Computed values

Q: What does r2SCAN+SOC give for the (10-10) surface of RbTlI2 (R-3m) (5.8 Å film) (remark: doubtful: it includes the strain energy of another functional's geometry)?
A: The γ_surf is 0.2 J/m².

Q: What does DFT (PBEsol) give for the (11-20) face of GaAl2BP4 (P3m1, No. 156) (7.4 Å thick film)?
A: The γ_surf is 0.6 J/m².

Task: estimate the MACE-MPA-0 (machine-learned potential) result for the (100) face of ScMo5 (C2/m, No. 12) (19.1 Å thick film).
Answer: γ_surf 3.1 J/m²

Q: What does DFT (PBEsol) give for the (110) face of Ba4AsSe2 (Cmcm, No. 63) (8.7 Å thick film)?
A: The γ_surf is 0.5 J/m².